1. NbAs in I41md, +2% biaxial strain in the (001) plane, other dimensions held: GGA-PBEsol mean distance to the nearest neighbour 2.632 Å, shortest distance from As to its first shell of neighbours 2.632 Å, longest distance from As to its first shell of neighbours 2.650 Å
2. rhombohedral GeTiO3 in R-3: GGA-PBEsol (remark: without LO-TO splitting) highest zone-center phonon 677 cm⁻¹
3. HgInGaTe4 in I-4, +2.25% biaxial strain in the (001) plane, other dimensions held: PET-OMAD-S (machine-learned potential) lowest optical phonon at the zone centre (negative if imaginary) 38.89 cm⁻¹
4. MgAl2S4 in Fd-3m: GGA-PBEsol lowest optical phonon at the zone centre (negative if imaginary) 128.7 cm⁻¹
5. trigonal VNb3S4Se4 in P-3m1: PBE+D3(BJ) density of states within about 0.4 eV of the Fermi level 0.546 states/eV per atom, spin polarisation near the Fermi level 3.40 %, largest spin moment on one atom 0.684 μB
6. wurtzite CdS in P63mc, +2% uniaxial strain along [11-20]: GGA-PBEsol energy relative to the unstrained cell 1.424 meV/atom, uniaxial stress, positive in tension 0.985 GPa
7. Ba2SrO3 in P-3m1, at 1 GPa: GGA-PBE change in volume -1.330 %
8. MgZnO2 in R-3m, -2% uniaxial strain along [1-100]: GGA-PBEsol lattice constant c 14.69 Å, density 5.343 g/cm³, mean distance to the nearest neighbour 2.082 Å, shortest distance from O to its first shell of neighbours 2.075 Å, longest distance from O to its first shell of neighbours 2.153 Å, mean transverse strain 0.566 %
9. tetragonal InLiO in P4/mmm, (110) in-plane biaxial strain of +4.5%: GGA-PBEsol strain normal to the (110) plane -4.727 %
10. Cd7Si in P4/mmm: GGA-PBEsol (remark: doubtful) density of states within about 0.2 eV of the Fermi level 0.389 states/eV per atom
11. trigonal Ge2VSbTe5 in P3m1: r²SCAN magnetic moment 0.24 μB per atom
12. ilmenite-type manganese metastannate, (0001) in-plane biaxial strain of +3%: LDA largest spin moment on one atom 4.722 μB
13. HfCo6Zn5Ga in P-6m2: GGA-PBE volume 13.4 Å³ per atom
14. ScIn2AlO6 in P-6m2: r²SCAN density 5.566 g/cm³, mean distance to the nearest neighbour 2.001 Å, lattice constant a 3.362 Å, lattice constant c 12.11 Å, mean distance from the In site to its 6 nearest neighbours 2.203 Å
15. CdSnO2, freestanding sheet: HSE06@PBE calculated smallest direct gap 2.305 eV
16. monoclinic In2AlGaSb3As in Cm: GGA-PBEsol lowest optical phonon at the zone centre (negative if imaginary) 37.11 cm⁻¹